DFT results

With PET-MAD-S 1.6 (machine-learned potential), we obtain for Al5Ga in Cmmm, no. 65 a heat of formation of 0.03 eV per atom.